Computed values

- Mg$_{3}$Cd$_{4}$Hg$_{2}$Zn$_{3}$S$_{12}$ (P31m): HSE06@PBE calculated energy band gap 2.34 eV
- K$_{2}$PtS$_{2}$(010) (Immm), 6.9 Å slab: HSE06@PBE calculated energy band gap 2.45 eV